Computed values

[r2SCAN+rVV10] Si0.5Ge0.5(100)-(2×1), with one H on each dimer atom, etch step (*Ge)2(*SiH)GeF + HF(g) + H2O(g) → (*Ge)2GeF2 + *SiH2 + H2O(g) (HF breaking the Ge-Si dimer bond, with H2O as the proton's relay), 1.22 nm² cell (remark: one random arrangement of the alloy): lower bound on the magnitude of the transition-state imaginary frequency = 204 cm-1
[r2SCAN+rVV10] α-cristobalite SiO2(101) surface with a single-silanol density of 4.9 nm⁻², reaction O-Hf(MeCp)2(OMe)* + H2O → O-Hf(MeCp)2(OH)* + MeOH (co-reactant's ligand exchange; following O-H* + Hf(MeCp)2Me(OMe) → O-Hf(MeCp)2(OMe)* + CH4; the grafted Hf is bonded to one O of the surface), 1.63 nm² cell: lower bound on the TS imaginary frequency = 407 cm-1
[r2SCAN+rVV10] Si(111), with one CH3 on each top Si atom, etch step (*Si)3Si(CH3) + H2O(g) + H2O(g) → (*Si)3Si(OH) + CH4(g) + H2O(g) (H2O replacing CH3, with a second H2O as the proton's relay), 1.15 nm² cell: TS imaginary frequency (lower bound) = 1212 cm-1